Simulation summary

Crystal & Space group & System & Method & Remark & Result \\
\hline
MgAg2SnS4 & I-42m & - & PET-OMAD-S (machine-learned potential) & without LO-TO splitting & ω$_{max}$(Γ) 337 cm^-1 \\
BaLi$_{4}$As$_{2}$ & R$\bar{3}$m, No. 166 & - & AM05 & - & average volume per atom 20.5 Å^3/atom \\
γ-TiCu & P4/nmm, No. 129 & +3% biaxial strain parallel to (110) & EAM (force field) & - & lowest optical-branch frequency at the BZ center (negative for an imaginary mode) 139.8 cm^-1 \\
HfAu$_{4}$Zn$_{3}$ & P4/mmm, No. 123 & - & DFT-r2SCAN & - & average volume per atom 16.7 Å^3/atom \\
Cd2ZnSe2Te & Imm2 & - & MACE-MPA-0 (machine-learned potential) & - & max. Γ phonon freq. (computed cell) 183.7 cm^-1 \\
GaAl$_{2}$N$_{3}$ & P4/nmm, No. 129 & -2.4% biaxial strain parallel to (110) & DFT-r2SCAN & - & strain energy per atom 15.82 meV/atom; direction-averaged in-plane stress σ$_{ip}$ (positive for tension) -12.71 GPa \\
Ga2NAs & R3m & - & PET-OMAD-S (machine-learned potential) & - & average volume per atom 16.6 Å^3/atom \\
KRbSnCl$_{6}$ & P3m1, No. 156 & - & DFT-PBEsol & - & max. Γ phonon freq. (computed cell) 298.8 cm^-1 \\
Hf$_{3}$GaN$_{2}$ & Immm, No. 71 & - & DFT-HSE06 & - & computed energy band gap 0.00 eV \\
Mo3Ru & P4/mmm & - & DFT-r2SCAN & - & average DOS within approximately ±0.2 eV of the Fermi level 1.140 states/eV per atom; mean Fermi velocity ⟨v$_{F}$⟩ 3.645 10⁵ m/s; isotropically averaged Drude plasma energy 6.731 eV; ħω_p,ab 6.985 eV; c-axis unscreened plasma energy 6.191 eV; ρ$_{0λ}$ averaged over transport directions 5.441 10⁻¹⁶ Ω m² \\
Ba2CuNiGe6 & Amm2 & at 8 GPa & DFT-r2SCAN & - & unit-cell edge length a 6.199 Å; b-axis length 6.212 Å; lattice parameter c 9.835 Å; density 7.302 g cm⁻³; average nearest-neighbour interatomic distance 2.561 Å; shortest Ge nearest-neighbour distance 2.366 Å \\
MgInCu & P4/nmm, No. 129 & - & PET-MAD-S 1.6 (machine-learned potential) & without LO-TO splitting & ω$_{max}$(Γ) 253 cm^-1 \\